- delafossite CuInO2 in R-3m: PBE+U (remark: doubtful: the gap is so narrow that the bands may be inverted) harmonic average of the effective mass of holes over crystal directions 2.857 m_0
- AuCu3-type YIn3: DFT (LDA) lowest zone-centre optic mode frequency (negative when imaginary) 96.79 cm⁻¹